Computed values

According to r²SCAN, the iridium nickel silicide Ir₃NiSi₂ in Pmc2₁, #26 has a unit cell dimension a of 3.917 Å, a unit-cell edge length b of 7.470 Å and a cell parameter along the c axis of 5.305 Å.
At the r²SCAN+rVV10 level, a hafnium substitutional on indium (site 2 of 2) in indium telluride In₃Te₄ in R3̄m, #166 (1 in 12) shows a unit cell dimension a of 4.270 Å, a cell parameter along the c axis of 41.31 Å, a mean distance between the dopant and its 6 nearest neighbours of 2.926 Å and a volumetric strain based on volume per atom of 0.177 %.